DFT results

compound; space group; theory; heat of formation [eV per atom]
Tl3HgNp3S8; P-1, #2; r²SCAN+rVV10; -1.20
CaAuAl; P21/m, #11; DFT (r2SCAN); -0.72
Sc3HfZn2; P4/mmm, #123; DFT (r2SCAN); -0.24
CsAcZnSe3; Cmcm, #63; r²SCAN+rVV10; -1.66
YMgZn; Pnma, #62; DFT (r2SCAN); -0.30
Ba4Mn3CmO12; C2/m, #12; r²SCAN+U; -2.69
TaTeBr9; P21/m, #11; r²SCAN+rVV10; -0.75
Y3Fe2Ge3; Cmcm; DFT (r2SCAN); -0.66
BaSb2Se4; Cc, #9; r²SCAN+rVV10; -0.86
Na3Ag3P2; R-3m, #166; DFT (r2SCAN); -0.31
Zr3Cu4Ge4; Immm, #71; DFT (r2SCAN); -0.52
Sc4IrGa3; P4/mmm, #123; DFT (r2SCAN); -0.76
Ti2CoIr2CuAl2; P-4m2, #115; DFT (r2SCAN); -0.81
NaMgIn2Cl5; Cmc21, #36; r²SCAN+rVV10; -1.61
RbNa2Sn2I7; Imm2; r²SCAN+rVV10; -1.01
La6PtO12; R-3; DFT (r2SCAN); -3.02
La2HAsO; I-4m2, #119; DFT (r2SCAN); -2.13
RbNaMnS3; P-1, #2; r²SCAN+rVV10; -1.07
SrMg4Zn; Pmma; DFT (r2SCAN); -0.11
C26H19N3O6; C2, #5; r²SCAN+rVV10; -0.22
NH4AgBr3; P-4m2, #115; DFT (r2SCAN); -0.51
Tl5PSe4Br2; Amm2, #38; r²SCAN+rVV10; -0.54
CdGa2TeO6; C2/c, #15; DFT (r2SCAN); -1.60
Ca3Mg7Al2; R-3m; DFT (r2SCAN); -0.09